Computed values

NiRuV (P-6m2, #187) by DFT (PBEsol) => elastic constant C13 197.5 GPa, elastic constant C33 401.7 GPa, elastic constant C44 54.56 GPa, Poisson's ratio (Hill average) 0.350, longitudinal speed of sound in a polycrystal 6.299 km/s, transverse speed of sound in a polycrystal 3.028 km/s
TiSi3C4 (P-4m2, #115) by DFT (PBEsol) => elastic constant C13 138.3 GPa, elastic constant C33 342.9 GPa, elastic constant C44 74.87 GPa, Poisson's ratio (Hill average) 0.299, longitudinal speed of sound in a polycrystal 9.854 km/s, transverse speed of sound in a polycrystal 5.272 km/s